formula; space group; system; functional; remark; ²⁷Al quadrupolar coupling constant [MHz]
α-Al2O3; R-3c; Cl-Y pair (ClO–YAl), charge 0, spin 1/2, about C1 symmetry, nucleus: Al with 6 O at 1.83 to 2.02 Å, 2.89 Å from the atom with the most spin; r2SCAN on HSE06 geometries; "this charge is never the stable one; the sign means little, as η is near 1"; -3.50